Calculated properties

We ran HSE06-D3(BJ)//r2SCAN+rVV10 on the reaction Cu* + DME(g) → Cu(DME)* (DME = 1,2-dimethoxyethane) at a top Cu atom (originally bonded to 4 Cl) on CuCl$_2$(001) slab (1.67 nm² surface cell) (remark: not checked against measurements; a lower magnetic state may exist; a state may be metastable) and found that its reaction energy of the ligand's uptake is 0.27 eV.
We ran rev-vdW-DF2//r2SCAN+rVV10 on the reaction Si* + F* + Ga(NMe2)3(g) → Si(NMe2)* + GaF(NMe2)2(g) at a top Si atom (originally bonded to 3 N and 1 F) on β-Si$_3$N$_4$(0001) slab whose surface carries 6.0 F atoms and 6.0 NH species per nm² (1.50 nm² surface cell) (remark: not checked against measurements) and found that its reaction energy of the ligand's uptake is 0.23 eV.
When the reaction Al* + F* + CF3COOH(g) → Al(CF3COO)* + HF(g) at a top Al atom (originally bonded to 3 O and 3 F) on fluorinated α-Al2O3(0001), with 15.3 F per nm² (1.37 nm² cell) is calculated with ωB97M-V//r2SCAN+rVV10 (remark: not checked against measurements), the reaction energy of the ligand's uptake is 0.74 eV.
We ran RPBE//r2SCAN+rVV10 on the reaction Hf* + F* + H(Me2amd)(g) → Hf(Me2amd)* + HF(g) (Me2amd = N,N'-dimethylacetamidinate) at a top Hf atom (originally bonded to 6 F) on non-crystalline HfF$_4$ (1.39 nm² surface cell) (remark: not checked against measurements; one site of one small amorphous model) and found that its reaction energy of the ligand's uptake is 0.34 eV.
When the reaction Hf* + F* + C2H6(g) → Hf(C2H5)* + HF(g) at a top Hf atom (originally bonded to 5 F and 1 O) on amorphous HfO$_2$ with 6.7×10¹⁴ F atoms/cm² (1.19 nm² surface cell) is calculated with ωB97M-V//r2SCAN+rVV10 (remark: not checked against measurements; one patch of a glass that a learned potential made; the surface is metastable, as it has a lower form), the reaction energy of the ligand's uptake is 2.30 eV.
We ran r2SCAN+rVV10 on the reaction Y* + Hacac(g) → Y(acac)* + H* (on O) at a top Y atom (originally bonded to 5 O) on bare (111) facet of bixbyite-structured Y$_2$O$_3$ (1.94 nm² surface cell) (remark: not checked against measurements; a state may be metastable) and found that its reaction energy of the ligand's uptake is -3.22 eV.
When the reaction In* + Htfac(g) → In(tfac)* + H* (on O) (tfac = trifluoroacetylacetonate) at a top In atom (originally bonded to 5 O) on bare (111) facet of bixbyite-structured In$_2$O$_3$ (1.78 nm² surface cell) is calculated with HSE06-D3(BJ)//r2SCAN+rVV10 (remark: not checked against measurements; a state may be metastable), the reaction energy of the ligand's uptake is -2.04 eV.
When the reaction Zn(OCH3)* + F* + CH3OH(g) → Zn(OCH3)2* + HF(g) at a top Zn atom (originally bonded to 5 F) on ZnF$_2$(110) slab (1.65 nm² surface cell) is calculated with HSE06-D3(BJ)//r2SCAN+rVV10 (remark: not checked against measurements), the reaction energy of the ligand's uptake is 0.18 eV.
We ran ωB97M-V//r2SCAN+rVV10 on the reaction Ga(acac)* + Hacac(g) → Ga(acac)2* + H* (on O) at a top Ga atom (originally bonded to 3 O) on bare β-Ga2O3(010) (1.37 nm² cell) (remark: not checked against measurements; a state may be metastable; crowded by its periodic images; the surface is metastable, as it has a lower form) and found that its reaction energy of the ligand's uptake is -2.94 eV.
When the reaction Al(acac)* + F* + Sn(acac)2(g) → Al(acac)2* + SnF(acac)(g) at the added Al atom (originally bonded to 5 F) on AlF$_3$/α-AlF$_3$(01-12) with one AlF$_3$ unit added (1.92 nm² surface cell) is calculated with rev-vdW-DF2//r2SCAN+rVV10 (remark: not checked against measurements; a state may be metastable), the reaction energy of the ligand's uptake is -0.85 eV.
We ran HSE06-D3(BJ)//r2SCAN+rVV10 on the reaction Zn(dmae)* + Hdmae(g) → Zn(dmae)2* + H* (on O) (dmae = 2-dimethylaminoethoxide) at a top Zn atom (originally bonded to 3 O) on clean (10-10) facet of wurtzite-structure ZnO (1.34 nm² surface cell) (remark: not checked against measurements; crowded by its periodic images) and found that its reaction energy of the ligand's uptake is -2.43 eV.
We ran HSE06-D3(BJ)//r2SCAN+rVV10 on the reaction Sc* + Hacac(g) → Sc(acac)* + H* (on O) at a top Sc atom (originally bonded to 5 O) on bare (111) facet of bixbyite-structured Sc$_2$O$_3$ (1.67 nm² surface cell) (remark: not checked against measurements; a state may be metastable) and found that its reaction energy of the ligand's uptake is -2.38 eV.
We ran RPBE//r2SCAN+rVV10 on the reaction GaCl2* + F* + HCl(g) → GaCl3* + HF(g) at a top Ga atom (originally bonded to 3 N and 3 F) on GaN(0001), with three F for every four top Ga atoms (1.40 nm² surface cell) (remark: not checked against measurements; a state may be metastable; the polar slab has an unscreened field) and found that its reaction energy of the ligand's uptake is -0.18 eV.
We ran rev-vdW-DF2//r2SCAN+rVV10 on the reaction Zr* + F* + NH3(g) → Zr(NH2)* + HF(g) at a top Zr atom (originally bonded to 6 F) on (100) surface of β-ZrF$_4$ (1.54 nm² surface cell) (remark: not checked against measurements) and found that its reaction energy of the ligand's uptake is 0.84 eV.
When the reaction Ga* + F* + Zn(C2H5)2(g) → Ga(C2H5)* + ZnF(C2H5)(g) at a top Ga atom (originally bonded to 5 F) on fivefold site of GaF$_3$(01-12) (2.01 nm² surface cell) is calculated with HSE06-D3(BJ)//r2SCAN+rVV10 (remark: not checked against measurements; a state may be metastable), the reaction energy of the ligand's uptake is 0.16 eV.
When the reaction Sn(CH3)2* + F* + CH4(g) → Sn(CH3)3* + HF(g) at a top Sn atom (originally bonded to 6 F) on SnF$_4$(001) slab (1.65 nm² surface cell) is calculated with ωB97M-V//r2SCAN+rVV10 (remark: not checked against measurements; a state may be metastable), the reaction energy of the ligand's uptake is 1.71 eV.